compound, space group, theory, remark, formation energy referenced to the P4/mmm phases of MgNi2Al and MgPd2Al [meV/atom]
Al2Mg2Ni3Pd, No. 107, WC, doubtful: it includes the strain energy of another functional's geometry, 11.10